Calculated properties

tungsten carbide (WC) [P-6m2, no. 187], vacancy-mediated Mn diffusion, substitutional on the C site, paired with V_C
functional: optB86b-vdW on r2SCAN geometries
remark: not checked against measurements; activation energies built on it missed their lab check
migration barrier (within the (001) plane): 3.24 eV
upper bound on the migration barrier (in all three dimensions): 5.09 eV

ordered Hf0.5Zr0.5O2 [Pc, no. 7], Co_i migration, an ordered alloy, path: the lowest for long-range travel along one line, charge 0
functional: r2SCAN
remark: not checked against measurements
migration barrier: 1.67 eV

TaN [P-6m2], Co migration by the vacancy mechanism, on Ta's site, paired with a vacancy of Ta
functional: RPBE on r2SCAN geometries
remark: not checked against measurements; activation energies built on it missed their lab check
migration barrier (within the (001) plane): 2.81 eV
upper bound on the migration barrier (in all three dimensions): 3.83 eV
top of the highest hop in which the guest moves (above the lowest guest-vacancy pair): 1.38 eV

cubic yttria [Ia-3, no. 206], v_O-mediated C_O diffusion, path: the lowest for long-range travel, charge 0
functional: HSE06
remark: not checked against measurements
migration barrier: 2.61 eV

diffusion of the Ti vacancy along the Σ5 (310)[001] symmetric tilt grain boundary in rock-salt TiN
functional: r2SCAN
remark: not checked against measurements
migration barrier (along [001]): 3.01 eV
migration barrier (along [1-30]): 2.31 eV
migration barrier in the easiest direction minus the bulk's: -1.56 eV
migration barrier in the easiest direction minus the bulk's, plus the segregation energy: -1.88 eV

diffusion of the O vacancy along the (110) twin boundary in monoclinic ZrO2, q = +2
functional: HSE06
remark: not checked against measurements; no finite-size charge correction; the two grains differ in potential
migration barrier (along [001]): 0.80 eV
migration barrier (in the plane, perpendicular to [001]): 0.93 eV
migration barrier in the easiest direction minus the bulk's: 0.05 eV

diffusion of the Si vacancy in bulk B20 CoSi
functional: r2SCAN+rVV10
remark: the same calculation in r2SCAN missed its lab check; not relaxed in its magnetic state
migration barrier: 1.11 eV

polar orthorhombic hafnia [Pca21, no. 29], Ru_i migration, path: the lowest for long-range travel along one line, charge +1
functional: r2SCAN
remark: a loosely converged saddle; not checked against measurements
migration barrier: 2.49 eV